First-principles data

With LC-ωPBE + transition-state theory with a kT/h prefactor, we obtain for a Si₂Ge≡Ge• centre near the SiO2/relaxed Si0.5Ge0.5(001) interface (0.5 Å into the Si0.5Ge0.5 from interface 2, total charge 0, reaction: Ge• + HCl → Ge-Cl + H) (remark: one path at one site in one model; a route with other bond changes is lower; the released atom ends up bonded, not free; not checked against measurements) a log10 of the zero-point-corrected forward rate per second (at 125 °C) of 0.5, a log10 of the zero-point-corrected forward rate per second (at 400 °C) of 5.8, a log10 of the zero-point-corrected reverse rate per second (at 125 °C) of -6.6 and a log10 of the zero-point-corrected reverse rate per second (at 400 °C) of 1.6.
Calculations on a Ge dangling bond (backed by three Ge) near the interface of Al2O3 on Ge(001) (0.7 Å into the Ge from interface 1, the upper (001) face of Ge against Al2O3, total charge 0, reaction: Ge-H → H in one of that atom's back bonds) with HISS + transition-state theory with a kT/h prefactor (remark: one path at one site in one model; a route with other bond changes is lower; not checked against measurements) yield a log10 of the zero-point-corrected forward rate per second (at 125 °C) of -2.9, a log10 of the zero-point-corrected forward rate per second (at 400 °C) of 3.8, a log10 of the zero-point-corrected reverse rate per second (at 125 °C) of 6.1 and a log10 of the zero-point-corrected reverse rate per second (at 400 °C) of 9.1.
With RPBE + transition-state theory with a kT/h prefactor, we obtain for a regular C-C bond near the interface of SiO2 with the (0001) and (000-1) faces of 4H-SiC (model 4) (1.1 Å into the 4H-SiC from interface 1, the Si face, (0001), of 4H-SiC against SiO2, total charge 0, reaction: C-C + H2S → C-SH + H-C) (remark: one path at one site in one model; an end point may not be fully relaxed; more than one step, with one saddle converged; not checked against measurements) a log10 of the zero-point-corrected forward rate per second (at 125 °C) of -23.2 and a log10 of the zero-point-corrected forward rate per second (at 400 °C) of -8.2.
Calculations on an O vacancy near the interface of HfO2 on Si(001) (1.1 Å into the amorphous HfO2 from interface 1, the upper (001) face of Si against HfO2, total charge 0, reaction: the O vacancy + H2 → 2 H on its cations) with r²SCAN + transition-state theory with a kT/h prefactor (remark: one path at one site in one model; the bonds that change differ from those named; more than one step, with one saddle converged; the reactants have a lower arrangement; not checked against measurements) yield a log10 of the zero-point-corrected forward rate per second (at 125 °C) of 6.8 and a log10 of the zero-point-corrected forward rate per second (at 400 °C) of 9.5.
Calculations on a V_O defect in the vicinity of the interface between HfO2/SiO2 and Si0.75Ge0.25(001) coherently strained to Si (0.3 Å into the Si0.75Ge0.25 from interface 1, the upper (001) face of Si0.75Ge0.25 against SiO2, total charge 0, reaction: Si-Si + H2O → Si-OH + H-Si) with HISS + transition-state theory with a kT/h prefactor (remark: one path at one site in one model; the molecule starts bonded to another atom; not checked against measurements) yield a log10 of the zero-point-corrected forward rate per second (at 125 °C) of -29.5 and a log10 of the zero-point-corrected forward rate per second (at 400 °C) of -11.9.
Calculations on a normal Si-O bond close to the Si(001)/HfSiO4 interface (0.1 Å into the Si from interface 1, the upper (001) face of Si against HfSiO4, total charge 0, reaction: among the atoms of Si-O + H2O, a step that breaks O-H and forms Si-O and O-H) with r²SCAN+rVV10 + transition-state theory with a kT/h prefactor (remark: one path at one site in one model; a more direct path may be much lower; not checked against measurements) yield a log10 of the zero-point-corrected forward rate per second (at 125 °C) of -9.5, a log10 of the zero-point-corrected forward rate per second (at 400 °C) of -0.1, a log10 of the zero-point-corrected reverse rate per second (at 125 °C) of 6.1 and a log10 of the zero-point-corrected reverse rate per second (at 400 °C) of 9.1.
Calculations on V_O near the orthorhombic HfO2(100)/amorphous SiO2 interface (0.3 Å into the orthorhombic HfO2 from interface 2, total charge +1, reaction: H in the O vacancy → the vacancy + H on a nearby anion) with HSE06 + transition-state theory with a kT/h prefactor (remark: one path at one site in one model; not checked against measurements) yield a log10 of the zero-point-corrected forward rate per second (at 125 °C) of -14.0, a log10 of the zero-point-corrected forward rate per second (at 400 °C) of -2.8, a log10 of the zero-point-corrected reverse rate per second (at 125 °C) of -0.2 and a log10 of the zero-point-corrected reverse rate per second (at 400 °C) of 5.4.
Calculations on an O vacancy near the interface of amorphous La2O3 on amorphous SiO2 (5.9 Å into the amorphous SiO2 from interface 1, total charge 0, reaction: Si-Si + H2O → Si-OH + H-Si) with HSE06 + transition-state theory with a kT/h prefactor (remark: one path at one site in one model; not checked against measurements) yield a log10 of the zero-point-corrected forward rate per second (at 125 °C) of -0.4, a log10 of the zero-point-corrected forward rate per second (at 400 °C) of 5.3, a log10 of the zero-point-corrected reverse rate per second (at 125 °C) of -14.4 and a log10 of the zero-point-corrected reverse rate per second (at 400 °C) of -3.0.
With HSE06 + transition-state theory with a kT/h prefactor, we obtain for a near-interfacial V_O center in the SiO2 (amorphous)/β-Ga2O3(-201) stack (1.7 Å into the β-Ga2O3 from interface 1, total charge 0, reaction: the O vacancy + H2 → 2 H on its cations) (remark: one path at one site in one model; not checked against measurements) a log10 of the zero-point-corrected forward rate per second (at 125 °C) of 2.1, a log10 of the zero-point-corrected forward rate per second (at 400 °C) of 6.8, a log10 of the zero-point-corrected reverse rate per second (at 125 °C) of -12.8 and a log10 of the zero-point-corrected reverse rate per second (at 400 °C) of -2.0.